Simulation summary

H-passivated Si(001)-(2×1) with nonrebonded SB step edges, reaction AsH3(g) + H* → AsH2* + H2(g) (exchange with a surface group; the two bonds swap partners) at a surface Si atom at a step's edge, 4.73 nm² surface cell by rev-vdW-DF2//r²SCAN+rVV10 (remark: not checked against measurements) -> energy of adsorption before reaction, with negative values for bound states -0.21 eV, E(separated products) − E(separated reactants) -0.31 eV, reaction energy to the adsorbed product state, referenced to the separated reactants, before desorption -0.35 eV, product desorption energy 0.04 eV
Ir(111), with a quarter layer of O in fcc hollows (2×2), etch step HCl(g) → Cl (on 1 Ir) + H (on 1 O) (HCl splitting its H-Cl bond, starting over Ir and O), 1.02 nm² cell by RPBE//r²SCAN+rVV10 (remark: not checked against measurements) -> energy of adsorption before the reaction step (negative if bound) 0.09 eV, reaction energy from the separated reactants to the product -0.48 eV
hydroxylated α-Al2O3(0001), with 15.3 bridging OH per nm², reaction O-AlMe2* + H2O2 → O-AlMe(OMe)* + H2O (oxidant's insertion; following O-H* + AlMe3 → O-AlMe2* + CH4; the grafted Al is bonded to one O and one OH of the surface), 1.37 nm² cell by HSE06-D3(BJ)//r²SCAN+rVV10 (remark: not checked against measurements) -> energy of adsorption before reaction, with negative values for bound states -0.68 eV, E(separated products) − E(separated reactants) -4.01 eV, energy of reaction from isolated reactants to isolated products, at the best site identified -4.17 eV, reaction energy to the adsorbed product state, referenced to the separated reactants, before desorption -4.71 eV, product desorption energy 0.70 eV
Ge(100)-(2×1) with one OH and one H per dimer, all OH on the same side of the dimer row, reaction O-H* + SiH2(NEt2)2 → O-SiH2(NEt2)* + HNEt2 (first ligand exchange), 1.28 nm² surface cell by RPBE//r²SCAN+rVV10 (remark: not checked against measurements) -> energy of adsorption before reaction, with negative values for bound states 0.49 eV, E(separated products) − E(separated reactants) -0.41 eV, energy of reaction from isolated reactants to isolated products, at the best site identified -0.43 eV, reaction energy to the adsorbed product state, referenced to the separated reactants, before desorption -0.09 eV, product desorption energy -0.32 eV
α-cristobalite SiO2(101) with 4.9 single silanols per nm², reaction O-TaCl4* + Si2H6 → O-TaHCl3* + SiH2(SiH3)Cl (ligand swap with a co-reactant; following O-H* + TaCl5 → O-TaCl4* + HCl; the grafted Ta is bonded to one O and one OH of the surface), 1.63 nm² cell by RPBE//r²SCAN+rVV10 (remark: not checked against measurements) -> energy of adsorption before reaction, with negative values for bound states 0.19 eV, E(separated products) − E(separated reactants) 0.08 eV, energy of reaction from isolated reactants to isolated products, at the best site identified 0.19 eV, reaction energy to the adsorbed product state, referenced to the separated reactants, before desorption 0.37 eV, product desorption energy -0.28 eV
otherwise hydrogen-covered (000-1) face of 4H-SiC with bilayer steps, reaction H(g) + CH3* → CH2* + H2(g) (abstraction by a radical) at a surface Si atom at a step's edge, with an H-terminated Si neighbour, 2.62 nm² supercell by r²SCAN+rVV10 (remark: not checked against measurements) -> energy of adsorption before reaction, with negative values for bound states -0.08 eV, E(separated products) − E(separated reactants) -0.31 eV, reaction energy to the adsorbed product state, referenced to the separated reactants, before desorption -0.35 eV, product desorption energy 0.04 eV
(100)-oriented Si0.5Ge0.5 with a 2×1 surface whose dimer atoms each carry one H, etch step (*GeH)(*Si)2SiF + HF(g) → (*Si)2SiF2 + *GeH2 (HF breaking the Si-Ge dimer bond), reacting Si initially bonded to F (1.62 Å), Si (2.35 Å), Si (2.36 Å) and Ge (2.46 Å), breaking the 2.46 Å bond, cell area 1.22 nm² by HSE06-D3(BJ)//r²SCAN+rVV10 with a ωB97M-V cluster correction (remark: not checked against measurements; one random arrangement of the alloy) -> energy change on adsorption of the intact reactant (negative if bound) -0.34 eV, reaction energy from separated reactants to product -1.52 eV
β-Si3N4(0001) with 6.0 NH2 and 6.0 NH per nm², reaction N-H* + SiH(NMe2)3 → N-Si(NMe2)3* + H2 (first ligand exchange), 1.50 nm² cell by ωB97M-V//r²SCAN+rVV10 (remark: not checked against measurements) -> energy of adsorption before reaction, with negative values for bound states -0.69 eV, E(separated products) − E(separated reactants) -0.78 eV, reaction energy to the adsorbed product state, referenced to the separated reactants, before desorption -0.27 eV